DFT results

crystal	symmetry	theory	calculated excess of the least direct gap over the band gap in TASK [eV]
C2 Mg1 N2 S2	P2₁/c	TASK	0.00
S4 Si1	I4₁/amd	TASK	0.09